{"formula": "bare Cu(111) as against amorphous Ta2O5 with 4.7 × 10¹⁴ OH/cm²", "case": "initial uptake of HfCl4 after the inhibitor bis(dimethylamino)dimethylsilane (100 Pa; a layer with a one-molecule gap in each cell wherever it stays), precursor supplied at 10 Pa", "xc": "transition-state theory on rev-vdW-DF2//r²SCAN+rVV10 (no better than guessing on published processes)", "remark": "this method missed its lab check on sticking probabilities; first steps on ideal surfaces, not a film's selectivity; one patch of a glass that a learned potential made; the limits are for a further step that takes 1 s or no time; the slab has a lower form; this approach missed its lab check on selectivity", "lower estimate of log10 of the relative uptake rate, Cu(111) vs. Ta2O5, at T = 150 °C": -5.5, "upper end of the range of log10(rate on Cu(111) / rate on Ta2O5) for uptake at 150 °C": 3.3}